DFT results

We ran r²SCAN+rVV10 on GaN:Gd (33.3 cat%), layered hexagonal structure with the layers fixed flat (clamped to the wurtzite phase's (0001) plane at -2% biaxial strain, one quasi-random Ga32Gd16N48 cell) and found that its average volume per cation is 28.07 Å³, its axial ratio is 1.746 and its average in-plane stress (positive = tensile, negative = compressive) is -8.5 GPa.